Computed values

Formula; System; Method; Remark; lg(kf/s⁻¹) at 200 °C, site-normalised, unit coverages; lg(kf/s⁻¹) at 300 °C, site-normalised, unit coverages; lg(kf/s⁻¹) at 400 °C, site-normalised, unit coverages
hfac* + H2O* → Hhfac* + OH* on Rh(100); Hhfac: hexafluoroacetylacetone (enol), hfac: hexafluoroacetylacetonate; harmonic transition-state theory on rev-vdW-DF2; "this method missed its lab check on barriers; a lower minimum lies just before the saddle"; 10.8; 10.7; 10.7